reaction SiH3-OH + H2O (Si–O cleavage, aq), associative reaction in pure water with 3 more waters included explicitly by PBE0-D3(BJ)/SMD//B3LYP-D4 (remark: this method missed its lab check; the change with temperature is unreliable) => log10(k_Eyring/s⁻¹) per bond at 80 °C in pure water -1.0, log10(k_Eyring/s⁻¹) per bond at 160 °C in pure water 0.1
chlorine-passivated Si(100)-2×1 surface with a single Cl on every dimer atom, surface Cl atom (bonded to Ta of the adsorbate; 2.2 Å above the adsorbate-free surface's top heavy atom) beside reacted TaF5 (turned into ClF5Ta (with Cl from the slab, on Si)), at a coverage of 0.85/nm² by PBEsol ΔSCF on r2SCAN+rVV10 geometries (remark: its lab check passed, but had no case like this; other products may be lower) => BE(Cl 2p3/2) relative to E_vac of the surface prior to adsorption (single-line experimental calibration) 204.47 eV
the reaction SiI2N(CH3)2* → SiIN(CH3)2* + I* on Si/Ti-terminated C54-TiSi2(131) (axes a < b < c) by optB88-vdW//rev-vdW-DF2 (remark: the same calculation in rev-vdW-DF2 missed its lab check; an adsorbate has partly split; no saddle was found on the path) => proposed-path barrier height above the adsorbed initial state 0.00 eV
wurtzite aluminium nitride, point defect Re_Al, total magnetic moment 1 μB for q = +1 and 0 μB for q = 0 by r²SCAN (remark: such energies were too low in their lab check) => photon energy of vertical emission on electron capture at charge +1, if radiative 1.49 eV, Franck-Condon photoionization energy for electron release from charge 0 2.89 eV, vertical emission energy for recombination of a valence band hole with the defect in charge state 0 2.01 eV, vertical excitation energy from the VBM to the defect level, initial charge state +1 3.41 eV
alpha-Al2O3 in R-3c, Re on Al's site, charge -2, atom: O with 3 Al at 1.77 to 1.90 Å and 1 Re at 2.16 Å, 2.2 Å from the defect by r2SCAN ΔSCF (remark: such values missed their lab check) => O 1s core-level binding energy shift from the defect-free crystal -1.62 eV, initial-state O 1s binding-energy shift with respect to the pristine crystal -1.44 eV, final-state term of the O 1s CLS (referenced to the defect-free bulk) -0.18 eV
elementary step c-(CH2CHCHCHCHCH)* → C6H6* + H* over Pt(111) by r2SCAN+rVV10//rev-vdW-DF2 (remark: not checked against measurements) => ΔE_rxn (species adsorbed separately) -0.52 eV
gaseous AsOCl3, name: trichlorooxoarsenic by binary-encounter-Bethe (BEB) theory on G0W0 levels//ωB97X-D3(BJ) (remark: this method missed its lab check) => total electron ionization (EI) cross-section maximum 14.1 Å²
hydroxylated beta-Ga2O3 (010) surface with 5.8 terminal and 5.8 bridging OH groups per square nanometre, reaction O-Sn(NMe2)3* + H2O → O-Sn(NMe2)2(OH)* + HNMe2 (co-reactant's ligand exchange; following O-H* + Sn(NMe2)4 → O-Sn(NMe2)3* + HNMe2; the grafted Sn is bonded to one O and one OH of the surface), 1.37 nm² surface cell by r2SCAN+rVV10 (remark: this method missed its lab check on barriers; a higher saddle may lie on the way; the reference surface relaxed to a lower form; the saddle may be that of another motion) => activation barrier relative to the adsorbed state 1.35 eV, transition-state energy relative to the separated reactants 0.50 eV, Ea,rev (from adsorbed products) 0.66 eV
InAs (space group F-43m) doped with 2.8×10²⁰ cm⁻³ Al occupying 1.56% of the In sublattice, neutral dopant repeated periodically, cell clamped at the dopant-free r2SCAN+rVV10 lattice, SO coupling ignored by TASK on r2SCAN geometries (remark: not checked against measurements) => scattering potential of the dopant for conduction electrons (product of cell volume and r.m.s. matrix element, wave vector change 0.45 Å⁻¹, 1.25 eV from the band edge) 30 eV Å³
unmodified silver (111), ordered monolayer of the phosphonic acid C18H39O3P (R-PO(OH)2 → RPO3* + H2, R = octadecyl), areal density 3.47 nm⁻², 1-molecule supercell by optB88-vdW on rev-vdW-DF2 geometries (remark: not checked against measurements; noisy by about 0.05 eV) => work function of the surface without the monolayer 4.78 eV
cubic Al3As4In in P-43m, point defect Fe_In, alloy with an ordered atomic arrangement by r²SCAN => number of unpaired electrons in the 0 charge state 5, number of unpaired electrons in the -1 charge state 4, Fe local moment for q = 0 (PAW sphere) 3.64 Bohr magnetons, Fe local moment for q = -1 (PAW sphere) 3.33 Bohr magnetons
vitreous GeSe2, reaction Se-Se + HBr → Se-Br + H-Se of one molecule with one Se-Se bond, at one 2.34 Å bond picked for a low transition state and for a low product, with the attacked Se bonded to 1 Se and 1 Ge, and the leaving Se to 1 Se and 1 Ge at an angle of 101° to the bond by r2SCAN on r2SCAN+rVV10 geometries (remark: barely checked against measurements; a learned potential made the glass; other bonds change too; probably about 0.2 eV too low, to judge by coupled cluster on molecules; the highest of 2 saddles) => activation energy relative to the molecule's lowest-energy state next to the bond 1.13 eV
diamond-cubic germanium in Fd-3m, Si_Ge-V_Ge associate, total magnetic moment 2 μB for q = -2 and 1 μB for q = -3 by DD-r2SCAN + one-dimensional multiphonon theory with HSE06 coupling (remark: the spin is unsure; the pair isn't bound at some charges; depends on the cell's size; from an extrapolated curve; other routes probably dominate; such values missed their lab check badly, and real capture can be far faster) => electron capture cross-section σn at 300 K via direct multiphonon emission, defect charge q = -2 before capture 4.5e-17 cm²
4H-carborundum, Al_Si-B_Si associate, 4H polytype, charge 0, on the Si site with 4 C at 1.88 to 1.89 Å and the Si site with 4 C at 1.89 to 1.90 Å, atom: C with 1 B at 1.60 Å, 2 Si at 1.88 Å and 1 Al at 2.05 Å, 1.6 Å from the defect by PBEsol ΔSCF on r2SCAN geometries (remark: such values missed their lab check; less sure, as charge may have moved towards the hole) => carbon 1s core-electron binding energy minus its value at the same site in the defect-free lattice -0.47 eV, C 1s XPS chemical shift vs. the mean of all carbon sites in the defect-free crystal -0.49 eV
cubic Al3GaP4 in P-43m, point defect Ce_Al, alloy with ordered site occupancies, growth conditions best suited to forming the defect, μ_Ce − μ_Ce(elemental) = -2.51 eV, μ_Al − μ_Al(elemental) = -0.44 eV by r2SCAN with HSE06 band edges (remark: not converged with the cell's size; not checked against measurements) => energy of formation for net charge +2 with the electron chemical potential at the VBM 2.52 eV
aqueous cleavage of the Si-O bond of SiH(SiH3)2-OH (a cluster model of silicon) by F⁻, 3 extra explicit H2O, [etchant] = 1 M, associative pathway by ωB97M-V/C-PCM//B3LYP-D4 (remark: this method missed its lab check; in ωB97M-V/SMD it lies below a neighboring minimum, so is no barrier from that side) => Gibbs free energy of TS2 (Si–O bond cleavage with 2 H transfers) relative to the separated reactants at 25 °C 79.6 kJ/mol
ZrSiO4 in I41/amd, Y on Zr's site, net spin 1 μB at charge 0 and 0 μB at charge -1 by HISS (remark: such values missed their lab check) => photon energy of vertical emission on electron capture at charge 0, if radiative 4.90 eV, vertical excitation energy from the VBM to the defect level, initial charge state 0 2.52 eV
2H-MoS2 in P63/mmc, N on S's site next to a vacancy of S, 2H polytype, at the measured lattice, charge 0, Cs but nearly C3v symmetry, local vibrational mode: the 3rd highest of 3 by r²SCAN (remark: may lie within the host's longitudinal optical band) => harmonic frequency 497 1/cm, localised-mode wavenumber in the harmonic approximation for ¹⁵N rather than ¹⁴N on the defect's N site 489 1/cm
monoclinic indium gallium zinc oxide in P2/m, Ga_Zn-V_Zn associate, cation-ordered cell, M = 1 μB at charge 0, M = 0 μB at charge -1 by HISS (remark: one charge is never the lowest (negative U); from an extrapolated curve; such barriers missed their lab check, and real ones can be far lower) => ΔEb for hole capture, q = -1 (classical, from potential energy curves along the configuration coordinate) 0.01 eV
interstitial H in non-crystalline In-W oxide of metal ratio In:W = 14:1, 156-atom supercell, sample 4 by HSE06 (remark: a learned potential made the glass; the activation energy is too high, to judge by measurements on In-Ga-Zn oxides) => percolation threshold energy for long-range hopping above the most stable site, charge state +1 1.15 eV
m-zirconium(IV) oxide, point defect Au_Zr, charge 0, spin 1/2, about C1 symmetry, nucleus: O with 1 Au at 1.98 Å and 2 Zr at 2.11 to 2.16 Å, 2.78 Å from the atom with the most spin by DD-PBE0 on HSE06 geometries (remark: this charge is never the stable one) => ¹⁷O A_iso -5.39 MHz, ¹⁷O anisotropic HFCC A_aniso (A∥ = A_iso + 2A_aniso) -3.43 MHz, CQ(¹⁷O) -7.28 MHz, atomic spin population (Voronoi partitioning) 0.018 electrons
monoclinic HfO2(010) between Pt(111) electrodes, Pt atom (bonded to 9 Pt at 2.69 to 2.84 Å; 2.7 Å from the defect's centre; in the electrode's outer plane) at F on O's site (2.4 Å into the monoclinic HfO2(010) from the electrode's outer plane) in a stack by PBEsol ΔSCF on r2SCAN geometries (remark: atoms' shifts narrowly missed their lab check; one small model of the interface) => shift in the platinum 4f binding energy from its average in the interior of the electrode in the structure without the defect -0.17 eV, Pt 4f initial-state shift with respect to the average binding energy in the electrode interior of the defect-free stack -0.25 eV, screening contribution to the Pt 4f binding-energy shift, referenced to the average inside the electrode of the defect-free stack 0.08 eV
substitutional N on the O site near the interface of Al2O3 on GaN(0001), 0.8 Å into the amorphous Al2O3 from interface 1, the Ga face, (0001), of GaN against Al2O3, at a site bonded to 2 Al + 1 Ga, Fermi level at the VBM of GaN, against N2 molecules and O2 molecules by HISS (remark: one site in one model; not checked against measurements) => ΔHf (q = +1) 3.98 eV, ΔHf (q = 0) 5.10 eV, ΔHf (q = -1) 6.94 eV
orthorhombic dinickel silicide in Pnma, dissolved Nb, chemical potentials bounded by the elemental phases or spontaneous vacancy formation, competing compounds not considered by RPBE on r2SCAN geometries (remark: the same calculation in r2SCAN missed its lab check) => equilibrium activation energy Q for diffusion via Ni vacancies in the Ni-rich limit, measured from its lowest-energy site 3.14 eV, activation energy for Ni-vacancy-mediated diffusion at equilibrium under Si-rich conditions, referenced to the most stable site 1.78 eV